Computed values

r²SCAN gives a Zn atom (bonded to 4 O at 1.95 to 2.08 Å) in amorphous InGaZnO4 of low density (5.24 g/cm³) (defect-free, quenched sample 6) (remark: such values missed their lab check; a learned potential made the glass) a ⁶⁷Zn NMR quadrupolar coupling parameter C_Q of -17.8 MHz and a η (EFG) of 0.68.